First-principles data

At the r2SCAN+rVV10 level, Sc2Po3 (R-3m) shows a density of 7.38 g/cm3 and a crystal binding energy relative to isolated atoms of 4.22 eV atom⁻¹. At the r²SCAN level, YSbO4 (I41/a) shows a density of 6.03 g/cm3, a ΔE vs. competing phases of 55 meV/atom and a crystal binding energy relative to isolated atoms of 5.55 eV atom⁻¹. At the r2SCAN+rVV10 level, 3R-CuGaO2 shows a density of 6.36 g/cm3, a ΔE vs. competing phases of -12 meV/atom and a crystal binding energy relative to isolated atoms of 4.77 eV atom⁻¹. When it is measured, the density is 6.034 g/cm³ (X-ray). According to r2SCAN+rVV10, RhCuAs4 (P2/m) has a density of 7.31 g/cm3, a crystal binding energy relative to isolated atoms of 3.91 eV atom⁻¹ and a DOS at the Fermi level of 0.395 per eV per atom. At the r2SCAN+rVV10 level, ZrGeSb (I4/mmm) shows a density of 7.54 g/cm3, a ΔE vs. competing phases of 35 meV/atom, a crystal binding energy relative to isolated atoms of 4.93 eV atom⁻¹ and a DOS at the Fermi level of 0.38 per eV per atom. At the r2SCAN+rVV10 level, AgGaTeS (Pmm2) shows a density of 5.51 g/cm3, a ΔE vs. competing phases of 85 meV/atom and a crystal binding energy relative to isolated atoms of 3.32 eV atom⁻¹. According to r²SCAN, CaAl2Si2 (P-3m1) has a density of 2.37 g/cm3, a ΔE vs. competing phases of -69 meV/atom, a crystal binding energy relative to isolated atoms of 4.08 eV atom⁻¹ and a DOS at the Fermi level of 0.09 per eV per atom. According to r²SCAN, Sc2MnRh5B2 (P4/mbm) has a density of 8.53 g/cm3, a ΔE vs. competing phases of -64 meV/atom, a crystal binding energy relative to isolated atoms of 5.94 eV atom⁻¹ and a DOS at the Fermi level of 0.36 per eV per atom. At the r²SCAN level, Mg4ZnO5 (I4/m) shows a density of 4.30 g/cm3, a ΔE vs. competing phases of 17 meV/atom and a crystal binding energy relative to isolated atoms of 4.94 eV atom⁻¹. At the GGA-PBE level, NaW4P5 (P63/mmc) (non-spin-polarized) shows a density of 9.55 g/cm3, a crystal binding energy relative to isolated atoms of 5.64 eV atom⁻¹ and a DOS at the Fermi level of 0.30 per eV per atom. According to r2SCAN+rVV10, ZrW (Pm-3m) has a density of 12.31 g/cm3, a crystal binding energy relative to isolated atoms of 6.87 eV atom⁻¹ and a DOS at the Fermi level of 1.54 per eV per atom. At the r²SCAN level, CuZn4 (P3m1) shows a density of 8.03 g/cm3, a ΔE vs. competing phases of 51 meV/atom, a crystal binding energy relative to isolated atoms of 1.98 eV atom⁻¹ and a DOS at the Fermi level of 0.24 per eV per atom. At the rev-vdW-DF2 level, Ca2HgBr6 (C2/m) shows a density of 4.47 g/cm3. According to r²SCAN, chalcopyrite AgInTe2 has a density of 5.82 g/cm3, a ΔE vs. competing phases of -37 meV/atom and a crystal binding energy relative to isolated atoms of 2.83 eV atom⁻¹. In the lab, AgInTe2 (I-42d) shows a density of 6.12 g/cm³ (chalcopyrite, X-ray) and a cohesive energy of 2.68 eV per atom (mass spectrometry). According to GGA-PBE, KAu5 (P6/mmm) has a density of 12.82 g/cm3, a ΔE vs. competing phases of -66 meV/atom, a crystal binding energy relative to isolated atoms of 2.91 eV atom⁻¹ and a DOS at the Fermi level of 0.24 per eV per atom. At the r2SCAN+rVV10 level, ThSiTe (P4/nmm) shows a density of 8.02 g/cm3, a ΔE vs. competing phases of 68 meV/atom, a crystal binding energy relative to isolated atoms of 5.54 eV atom⁻¹ and a DOS at the Fermi level of 0.19 per eV per atom. In the lab, ThSiTe (P4/nmm) shows a density of 7.97 g/cm³ (tetragonal, powder, directly measured). At the r²SCAN level, ZnPdCl4 (C2/c) shows a density of 3.50 g/cm3, a ΔE vs. competing phases of 21 meV/atom and a crystal binding energy relative to isolated atoms of 2.80 eV atom⁻¹. According to GGA-PBE, KW2P3 (P63/mmc) has a density of 7.65 g/cm3, a ΔE vs. competing phases of 64 meV/atom, a crystal binding energy relative to isolated atoms of 5.05 eV atom⁻¹ and a DOS at the Fermi level of 0.38 per eV per atom. According to r²SCAN, Cs2ZnO2 (Ibam) has a density of 5.32 g/cm3 and a crystal binding energy relative to isolated atoms of 3.10 eV atom⁻¹. According to r²SCAN, BaZnOS (P63mc) has a density of 4.85 g/cm3, a ΔE vs. competing phases of 66 meV/atom and a crystal binding energy relative to isolated atoms of 4.31 eV atom⁻¹. At the r²SCAN level, Sr2Ir3Ga (R-3m) shows a density of 11.89 g/cm3, a crystal binding energy relative to isolated atoms of 5.04 eV atom⁻¹ and a DOS at the Fermi level of 0.59 per eV per atom. At the r²SCAN level, Lu5Ni2Sn (I4/mcm) shows a density of 10.21 g/cm3, a ΔE vs. competing phases of 24 meV/atom, a crystal binding energy relative to isolated atoms of 4.75 eV atom⁻¹ and a DOS at the Fermi level of 0.77 per eV per atom. According to r²SCAN, Ca2NdMg4Ge4 (C2/m) has a density of 4.10 g/cm3, a ΔE vs. competing phases of 32 meV/atom and a DOS at the Fermi level of 0.07 per eV per atom. According to r2SCAN+D4, CdCl2 (P-31m) has a density of 4.19 g/cm3. Experiment gives CdCl2 (R-3m) a density of 4.047 g/cm³ (298 K, specific gravity). At the r2SCAN+rVV10 level, defect chalcopyrite CdAl2Se4 shows a density of 4.48 g/cm3, a ΔE vs. competing phases of -23 meV/atom and a crystal binding energy relative to isolated atoms of 3.76 eV atom⁻¹. Measurements on it find a density of 4.54 g/cm³ (tetragonal, chalcopyrite type, calculated from X-ray cell). At the r²SCAN level, PrRu2B2 (Fddd) shows a density of 8.11 g/cm3, a ΔE vs. competing phases of -72 meV/atom and a DOS at the Fermi level of 0.41 per eV per atom. At the r²SCAN level, monoclinic NiCo2Se4 (C2/m) shows a density of 7.00 g/cm3, a ΔE vs. competing phases of 53 meV/atom, a crystal binding energy relative to isolated atoms of 3.77 eV atom⁻¹ and a DOS at the Fermi level of 0.33 per eV per atom. At the r²SCAN level, CaGaSi (I41md) shows a density of 3.62 g/cm3, a ΔE vs. competing phases of 24 meV/atom, a crystal binding energy relative to isolated atoms of 3.71 eV atom⁻¹ and a DOS at the Fermi level of 0.35 per eV per atom. At the r2SCAN+rVV10 level, Zr8P9Se7 (P4mm) shows a density of 5.95 g/cm3, a ΔE vs. competing phases of 21 meV/atom, a crystal binding energy relative to isolated atoms of 5.40 eV atom⁻¹ and a DOS at the Fermi level of 0.28 per eV per atom. At the r2SCAN+rVV10 level, FeTe2 (Pa-3) shows a density of 7.28 g/cm3, a ΔE vs. competing phases of 46 meV/atom, a crystal binding energy relative to isolated atoms of 3.37 eV atom⁻¹ and a DOS at the Fermi level of 0.56 per eV per atom. When FeTe2 (Pnnm) is measured, the density is 8.094 g/cm³ (300 K) and the cohesive energy is 3.02 eV per atom (atomization enthalpy at 298 K, from formation enthalpy). At the r²SCAN level, SrPtBe (P63/mmc) shows a density of 7.70 g/cm3, a ΔE vs. competing phases of 60 meV/atom, a crystal binding energy relative to isolated atoms of 4.42 eV atom⁻¹ and a DOS at the Fermi level of 0.34 per eV per atom. At the r2SCAN+rVV10 level, CoTaS4 (P21/m) shows a density of 5.56 g/cm3, a ΔE vs. competing phases of -4 meV/atom and a crystal binding energy relative to isolated atoms of 5.14 eV atom⁻¹.